We ran r2SCAN+rVV10 on SnSb2Te4 (R-3m, no. 166) (-1.5% strain applied along the [1-100] axis) and found that its lattice parameter a is 4.288 angstrom, its c is 42.40 angstrom, its theoretical density is 6.378 g/cm3, its average distance from each atom to its closest neighbor is 3.040 angstrom, its shortest Sn–neighbor distance in the first coordination shell is 3.118 angstrom and its longest Sn–neighbour distance in the first coordination sphere is 3.125 angstrom. In experiments on unstrained SnSb2Te4 (trigonal, R-3m), a = 4.296, c = 41.546 Å (XRD) and the density is 6.493 g/cm³ (calculated from lattice parameters).